Computed values

We ran DFT-PBEsol on the band of the O-H stretch of weakly hydrogen-bonded OH bonded to Si (2 modes per cell) at the reacting site before the step O-H* + O-MoOCl3* → (O)2MoOCl2* + HCl (earlier: MoOCl4 binds at O-H and loses Cl as HCl) on amorphous SiO2 with 4.1 OH/nm² (1.5 nm² cell) (remark: not checked against measurements; one small patch, and a learned potential made the glass; rough, from few k-points) and found that its infrared intensity (per cell, summed over both in-plane directions) is 800 km/mol.
We ran HSE06 + one-dimensional multiphonon theory on a nitrogen atom occupying an oxygen lattice site (N_O) in rutile SnO2 (space group P4_2/mnm, #136) (net spin 1 μB at charge 0 and 0 μB at charge -1) (remark: other routes probably dominate; depends on where the coupling is taken; such values missed their lab check badly, and real capture can be far faster) and found that its direct multiphonon capture cross-section at 300 K (electron capture at charge 0) is 8.7e-21 cm², its direct multiphonon capture cross-section at 150 K (electron capture at charge 0) is 2.9e-21 cm², its direct multiphonon capture cross-section at 450 K (electron capture at charge 0) is 1.6e-20 cm², its direct multiphonon capture coefficient at 300 K (electron capture at charge 0) is 2.1e-13 cm³/s and its activation energy of the capture cross-section near 300 K (electron capture at charge 0) is 0.04 eV.